DFT results

At the r²SCAN+rVV10 level, orthorhombic OsRuTe₄ [P2₁2₁2] shows a net magnetization of 0.0 μB per atom.

At the DFT (r2SCAN) level, orthorhombic O₄SbTa [Pna2₁] shows a r2SCAN electronic dielectric constant of 5.32.

At the r²SCAN+U level, trigonal AlBaBiMn₃O₇ [P31c] shows an E_f of -2.3 eV/atom.

According to DFT (r2SCAN), orthorhombic GeSi₄U₃ [Amm2] has a maximum local moment m_max of 2.28 μB, a saturation magnetization of 0.00 T, a modulus of the electron spin polarization P(E_F) of 0.00 % and an energetic preference for ferromagnetism over the lowest-lying alternative ordering of -47 meV per magnetic atom.

At the DFT (r2SCAN) level, orthorhombic Sc₂Si₃ [Cmcm] shows a density of 3.34 g/cc, a formation energy ΔE_cp relative to the most competing phases of 105 meV per atom, a cohesive energy of 5.00 eV/atom and a N(E_F) of 0.32 per eV per atom.

According to r²SCAN+U+rVV10, cubic NiO₇TcV [P2₁3] has an E_f of -1.7 eV/atom.

According to DFT (r2SCAN), v_{Co}× in orthorhombic CoIr₂Mg₂Ni [Ama2] has a change in net magnetic moment per vacancy of 2.19 μB.

At the DFT (r2SCAN) level, the triclinic Cu₅GaSe₈Si₂(110) surface [P1] shows a specific surface energy of 0.3 J m-2.

At the DFT (r2SCAN) level, monoclinic BOTi₃ [P2₁/c] shows a bulk modulus K of 203 GPa.

At the r²SCANh level, cubic calcium metatantalate shows a net magnetization of 0.0 μB per atom.

According to DFT (r2SCAN), trigonal N₃Nb₄Pt₂ [P-3m1] has a bulk modulus K of 276 GPa.

According to DFT (r2SCAN), trigonal C₃S₆Tm₈ [P-31m] has a V/N of 20 Å^3/atom.

At the DFT (r2SCAN) level, orthorhombic HfLu₂O₅ [Pnma] shows a shear modulus G of 73 GPa and a modulus of elasticity in tension of 189 GPa.

At the DFT (r2SCAN) level, the trigonal As₁₄Au₁₄Ba₁₃(01-11) surface [P-3] shows a specific surface energy of 0.6 J m-2.

At the DFT (r2SCAN) level, CaFe4Si2 [P42/mnm] shows a V/N of 15 Å^3/atom.

At the hybrid DFT (HSE06) level, BeSiP2 [R32] shows a calculated E_g (direct) of 1.40 eV, a density of 1.99 g/cc and a formation energy ΔE_cp relative to the most competing phases of 248 meV per atom.